Simulation summary

Ca2La2In2N in I41/amd was studied in DFT-r2SCAN, where its C_abs/V of a small sphere in water (400–700 nm) equals 18 μm²/μm³ and its C_abs/V of a small sphere in water (700–1350 nm) equals 4.8 μm²/μm³.
Within DFT-r2SCAN, HfNiPdIn in F-43m is found to have a C_abs/V of a small sphere in water (400–700 nm) of 18 μm²/μm³ and a C_abs/V of a small sphere in water (700–1350 nm) of 7.4 μm²/μm³.
Sc6CSe5 in C2/m was studied in DFT-r2SCAN, where its C_abs/V of a small sphere in water (400–700 nm) equals 13 μm²/μm³ and its C_abs/V of a small sphere in water (700–1350 nm) equals 15 μm²/μm³.
SrZr4Se8 in R-3m was studied in r2SCAN+rVV10, where its C_abs/V of a small sphere in water (400–700 nm) equals 15 μm²/μm³ and its C_abs/V of a small sphere in water (700–1350 nm) equals 8.9 μm²/μm³.
Within DFT-r2SCAN, LaNiCuGaSn in P4/nmm is found to have a C_abs/V of a small sphere in water (400–700 nm) of 21 μm²/μm³ and a C_abs/V of a small sphere in water (700–1350 nm) of 6.5 μm²/μm³.
Within DFT-r2SCAN, PtAg6 in R-3m is found to have a C_abs/V of a small sphere in water (400–700 nm) of 29 μm²/μm³ and a C_abs/V of a small sphere in water (700–1350 nm) of 2.7 μm²/μm³.
Sr4LaAg5 in P4/mmm was studied in DFT-r2SCAN, where its C_abs/V of a small sphere in water (400–700 nm) equals 32 μm²/μm³ and its C_abs/V of a small sphere in water (700–1350 nm) equals 12 μm²/μm³.
Ba4Au3Sn in Pmm2 was studied in DFT-r2SCAN, where its C_abs/V of a small sphere in water (400–700 nm) equals 29 μm²/μm³ and its C_abs/V of a small sphere in water (700–1350 nm) equals 9.7 μm²/μm³.
TaNb5Ru6 in Cmmm was studied in DFT-r2SCAN, where its C_abs/V of a small sphere in water (400–700 nm) equals 7.9 μm²/μm³ and its C_abs/V of a small sphere in water (700–1350 nm) equals 4.4 μm²/μm³.
WMo3 in Fm-3m was studied in DFT-r2SCAN, where its C_abs/V of a small sphere in water (400–700 nm) equals 9.1 μm²/μm³ and its C_abs/V of a small sphere in water (700–1350 nm) equals 4.7 μm²/μm³.
Within r2SCAN+rVV10, Ba4Zn3 in I4/mmm is found to have a C_abs/V of a small sphere in water (400–700 nm) of 31 μm²/μm³ and a C_abs/V of a small sphere in water (700–1350 nm) of 7.2 μm²/μm³.
Within DFT-r2SCAN, NbNi5Ga4 in P4/mmm is found to have a C_abs/V of a small sphere in water (400–700 nm) of 19 μm²/μm³ and a C_abs/V of a small sphere in water (700–1350 nm) of 7.7 μm²/μm³.
Within DFT-r2SCAN, Y2Rh4Ga5 in Fmmm is found to have a C_abs/V of a small sphere in water (400–700 nm) of 17 μm²/μm³ and a C_abs/V of a small sphere in water (700–1350 nm) of 6.0 μm²/μm³.
Pd3Hg in I4/mmm was studied in DFT-r2SCAN, where its C_abs/V of a small sphere in water (400–700 nm) equals 20 μm²/μm³ and its C_abs/V of a small sphere in water (700–1350 nm) equals 4.4 μm²/μm³.
Within DFT-r2SCAN, Ca2NiIn2 in C2/m is found to have a C_abs/V of a small sphere in water (400–700 nm) of 26 μm²/μm³ and a C_abs/V of a small sphere in water (700–1350 nm) of 5.6 μm²/μm³.
Within DFT-r2SCAN, MnAuSb in F-43m is found to have a C_abs/V of a small sphere in water (400–700 nm) of 11 μm²/μm³ and a C_abs/V of a small sphere in water (700–1350 nm) of 3.9 μm²/μm³.